Calculated properties

* γ-InSe (R3m) with Cl on 6.25% of the Se sites (1.1×10²¹ cm⁻³), bulk layered crystal, periodic array of neutral dopants, site beside 3 In (in its layer's upper half, along z), at the undoped r2SCAN+rVV10 lattice, no spin-orbit coupling: HSE06 on r2SCAN+rVV10 geometries (remark: not checked against measurements; unreliable, as the coarse k-mesh may polarize the carriers falsely) minority-spin VBM minus majority-spin VBM 0.024 eV
* aqueous cleavage of the Ga-O bond of Ga(OH)2(H2O)-OSi(OH)3 (a cluster model of a silicate of Ga) by acid hydrolysis with H3O⁺, hydrolysis reaction, 3 additional explicit waters, etchant concentration 1 mol/L: ωB97M-V/SMD//B3LYP-D4 (remark: this method missed its lab check; the change with temperature is unreliable; the metal has fewer neighbors than in many solids, so may react far more easily than its film; the metal may hold too few waters; ωB97M-V's barriers on metals are below measured ones; forms with a further bridge, which can be much lower, were left out) Δ‡G at 80 °C (greatest increase from the reactants or any preceding local minimum) 38.5 kJ/mol, per-bond log10 TST rate (rate in s⁻¹) for 1 M etchant at T = 80 °C 7.2
* vdW heterobilayer (top layer MgBr2, bottom layer HfSe2, 0° twist, AbC AbC stacking), registry given bottom first, anions in caps, strained to a shared lattice constant a: rev-vdW-DF2 (remark: not checked against measurements; sensitive to the choice of valence shells) distance from the top atomic plane of the lower layer to the bottom atomic plane of the upper layer 3.178 angstrom
* the aqueous equilibrium [Sb(HO2)(OH)5]⁻ ⇌ [Sb(O2)(OH)5]²⁻ + H⁺, ligand, in any protonation state: peroxide: LC-ωPBE-D3(BJ)/SMD//B3LYP-D4 with no outer waters and a literature proton hydration energy (remark: the same calculation in ωB97M-V/SMD missed its lab check; the method's mean absolute error on like measurements is 4.1 log units) pK_a at 25 °C 20.6
* HfO2 (polar orthorhombic, No. 29) doped with Sc and V on 6.25% and 6.25% of the cation sites respectively, unstressed, a single quasi-random Hf28Sc2V2O64 supercell, uniform P reversal in which polar and spacer layers trade places: r2SCAN+rVV10 (remark: this method missed its lab check; another path to the same state is lower; real films switch at far lower fields) homogeneous-switching coercive field from the path's steepest slope, forward 11.6 MV/cm, intrinsic coercive field from the maximum slope of the switching path, backward 11.4 MV/cm
* Ru(0001)-p(2×2)-O (θ = 1/4, hcp sites), surface Ru atom (bonded to O and 9 Ru, and to O of the adsorbate; 0.9 Å below the adsorbate-free surface's top heavy atom) beside intact adsorbed Hf(MeCp)2Me(OMe), surface concentration Γ = 0.57 nm⁻²: r2SCAN on r2SCAN+rVV10 geometries (remark: at best metastable, as a reacted form is lower) Q_Bader of Ru (ground state) 0.36 e, Ru Bader charge (core-hole state, incl. hole charge) 0.05 e
* a-GaZnO (Ga:Zn = 1:1), Zn atom (with a share of the trapped electrons; neighbours O at 1.95, 1.98 and 2.03 Å; nearest metal Zn at 2.48 Å; 2.08 Å from the defect) at an O vacancy (charge 0; the missing O was bonded to 1 Ga and 3 Zn; nearest metals Zn at 1.4 Å, Zn at 1.8 Å, Zn at 2.1 Å, Ga at 2.2 Å and Ga at 3.5 Å): HSE06 on r2SCAN geometries (remark: such values missed their lab check; a learned potential made the glass) ⁶⁷Zn NMR quadrupolar coupling parameter C_Q 23.2 MHz, quadrupolar asymmetry parameter ηQ 0.63
* orthorhombic hafnium monosilicide (HfSi) (Pnma, orthorhombic), O at an interstitial site complexed with a vacant Hf site (O_i–Va_Hf): RPBE (remark: not checked against measurements) formation energy above that of the most favorable O site, at the Hf-rich extreme where the formation energy of a native defect falls to zero 5.51 eV, formation energy above that of the most favorable O site, at the Si-rich extreme where the formation energy of a native defect falls to zero 0.00 eV, relative formation energy of O (most stable site = 0) at chemical potentials midway between the two limits 2.12 eV
* amorphous InGaZnO4 with 6.9 OH per nm², reaction O-H* + SiH2I2 → O-SiH2I* + HI (first ligand exchange), 1.16 nm² cell: r2SCAN+rVV10 (remark: one patch of a glass that a learned potential made) calculated E_gap (thin slab, incl. surface states, before reaction) 1.87 eV, calculated final-state band gap Eg of the thin slab (with surface states, without any gas-phase product) 1.81 eV
* zinc-blende InP (F-43m), Se on P's site next to interstitial H, charge 0, C3v symmetry, local vibrational mode: the highest of 2 found about its light atoms, mainly a stretch of In-H: RPBE at r2SCAN's lattice (remark: rough, as the stretch pulls hard on its neighbours) vibrational wavenumber in the harmonic approximation using a cell with 64 sites and a single k point 1258 cm⁻¹
* a-SiO2 with 2.1 OSiMe3/nm² and 2.1 OH/nm², etch step (*O)3Si(OSi(CH3)3) + HF(g) + NH3(g) → (*O)2SiF(OSi(CH3)3) + *OH + NH3(g) (HF breaking the Si-O back bond, with NH3 as the proton's relay), reaction site: Si, initial bonds to O: 1.59, 1.61, 1.65 and 1.65 Å, bond broken: 1.61 Å, cell area: 1.45 nm²: HSE06-D3(BJ)//r2SCAN+rVV10 (remark: not checked against measurements; one patch of a glass that a learned potential made; one site of one small amorphous model) pre-reaction coadsorption energy of the two molecules (negative values indicate binding) -1.41 eV, ΣE(isolated products) − ΣE(isolated reactants) -0.07 eV, energy of reaction for the most favourable site examined, with reactants and products at infinite separation -1.40 eV, reaction energy before product desorption (relative to isolated reactants) -0.72 eV
* the gas-phase protolysis AlCl2F + HCl → AlCl3 + HF: ωB97M-V//ωB97X-D3(BJ) Eckart transmission coefficient for the highest-energy transition state at 100 °C 1, Eckart transmission coefficient for the highest-energy transition state at 200 °C 1, Eckart transmission coefficient for the highest-energy transition state at 300 °C 1, Eckart transmission coefficient for the highest-energy transition state at 400 °C 1
* diamond cubic elemental silicon (Fd-3m, cubic), Pt on a lattice site complexed with Li at an interstitial site (Pt_Si–Li_i), charge -1, spin 1, about Cs symmetry, nucleus: Pt with 4 Si at 2.32 to 2.35 Å and 1 Li at 2.45 Å, part of the defect and with the most spin: HSE06 (remark: transition-metal guests' couplings missed their lab check; the ground state is unsure; sensitive to the k-mesh; much of the isotropic part may be the PAW potential's error; rough, as it's sensitive to the k-mesh; the orbital term is left out, and may be large) isotropic hyperfine interaction a_iso with platinum-195 -38.1 MHz
* amorphous InGaZnO_x (In/Ga/Zn molar ratio 5/1/6), O atom (bonded to 2 In and 2 Zn; 3.28 Å from the defect) at an O vacancy (charge 0; the missing O was bonded to 2 In and 2 Zn; nearest metals In at 1.6 Å, In at 1.9 Å, Zn at 2.3 Å, Zn at 2.7 Å and Zn at 2.9 Å): LAK on r2SCAN geometries (remark: such values missed their lab check; a learned potential made the glass; the sign means little, as η is near 1) ¹⁷O quadrupolar coupling constant C_Q -2.10 MHz
* bare monoclinic WO3(001), reaction AlMe3 → AlMe2* + Me* (dissociative adsorption), 1.08 nm² cell: r2SCAN+rVV10 (remark: charge probably enters the slab's conduction band, so it's sensitive to the k-mesh and method) zero-point energy correction to the activation energy from the adsorbed state 0.05 eV, ΔZPE_ads before reaction 0.05 eV
* a-Al2O3 (7.2 OH/nm²), intact adsorbed tricarbonyl(2,3-dimethylbutadiene)ruthenium, surface concentration Γ = 0.90 nm⁻²: r2SCAN on r2SCAN+rVV10 geometries (remark: one small patch, and a learned potential made the glass; the surface is metastable, as it has a lower form) adsorbate-induced vacuum level shift relative to the adsorbate-free surface -0.21 eV
* wet-etch step in which aqueous H3O⁺ cleaves the Si-Si bond of the Si cluster model SiHF2-SiH3 by acid hydrolysis, associative pathway, 3 additional explicit waters, etchant concentration 1 mol/L: LC-ωPBE-D3(BJ)/SMD//B3LYP-D4 (remark: this method missed its lab check; probably too high, as the hydronium must stay beside the bond) ΔG(separated reactants → reactant complex) at 25 °C 36.5 kJ/mol, relative Gibbs energy of TS1 (Si-O bond forming and H transfer, 25 °C, separated reactants taken as zero) 111.3 kJ/mol, relative Gibbs energy of the intermediate adduct (25 °C, separated reactants taken as zero) 70.9 kJ/mol, ΔG‡ measured from the separated reactants at 25 °C (TS2: Si–Si scission and H transfer) 163.2 kJ/mol, ΔG of the product complex vs. separated reactants (25 °C) -62.5 kJ/mol
* equilibrium [As(C2O4)(OH)4]⁻ ⇌ [AsO2(C2O4)(OH)]²⁻ + H2O + H⁺ in aqueous solution, ligand, in any protonation state: oxalate: PBE0-D3(BJ)/SMD//B3LYP-D4 with no outer waters and a literature proton hydration energy (remark: the same calculation in ωB97M-V/SMD missed its lab check; the method's mean absolute error on like measurements is 4.1 log units) pK_a at 25 °C 11.5
* hafnium zirconate (HfZrO4) (Pc, monoclinic), N substituting for O (N_O), O site, CN = 2 Hf + 2 Zr, ⟨d⟩ = 2.19 Å, M = 1 μB (q = +4) and 0 μB (q = +3): HSE06 (remark: it has rearranged away from the named sites; one charge is never the lowest (negative U); such values missed their lab check) emission FWHM at 0 K for electron capture in charge state +4 0.58 eV
* clean Ge(001)-(2×1), reaction GeH3SiH3(g) → GeH2SiH3* + H* (dissociative adsorption) at neighbouring atoms of two dimers in one row (bare Ge and bare Ge), surface cell area 2.56 nm²: rev-vdW-DF2//r2SCAN+rVV10 (remark: r2SCAN+rVV10 missed its lab check on barriers) barrier height referenced to the adsorbed state 0.57 eV, transition state energy with respect to the isolated reactants 0.05 eV, energy barrier of the reverse step 1.32 eV, max(Ej − Ei) over all states i and later states j of the reaction path 0.57 eV
* first transition state in the aqueous cleavage of the Si-Ge bond of Si(OH)-Ge at a corner of a ten-atom cage cut from silicon and capped with H, as on a (111) face, with Si elsewhere (a cluster model of SiGe) by HF2⁻, 3 further explicit waters, etchant at 1 mol/L, associative path; at this point: Si-F forms: ωB97M-V/SMD//B3LYP-D4 Wiberg bond order (WBO) of the silicon–germanium bond to the leaving group 0.83, IAO net charge q(Si) of the central atom 0.72 e, IAO partial charge of the leaving germanium atom -0.04 e, Wiberg bond order (WBO) of the forming silicon–fluorine bond 0.18
* formation of Mo5Si3(s) + 10 C6H6(g) + 3 CH3NCH2(g) + 6 H2(g) from 5 Mo(C6H6)2(g) + 3 SiH3N(CH3)2(g): CCSD(T) with measured sublimation enthalpies and rev-vdW-DF2's formation energy of the solid change in enthalpy on reaction, ΔH, at 298 K -8.01 eV
* RhAl (Pm-3m), Cu on Al's site, rich limits set by the pure elements or spontaneous vacancies, ignoring other compounds: r2SCAN (remark: not checked against measurements) solution energy of Cu under Rh-rich conditions, relative to bulk Cu -0.68 eV, solution energy of Cu under Al-rich conditions, relative to bulk Cu 1.10 eV
* bare monoclinic HfO2(001), C atom (bonded to 2 F and C) of intact adsorbed hexafluorobutadiene, coverage 0.95 per nm²: HSE06 ΔSCF on r2SCAN+rVV10 geometries (remark: its lab check passed, but had no case like this; the surface is metastable, as it has a lower form; at best metastable, as a reacted form is lower; a bond of the surface opens) C 1s binding energy (referenced to the vacuum level of the adsorbate-free surface, calibrated to one measured line) 295.61 eV